r2SCAN run on ZB InP, Mn incorporated on the In sublattice (MnIn), charge -1, 5 unpaired electrons finished: distance of the manganese atom from its nominal lattice position = 0.00 Å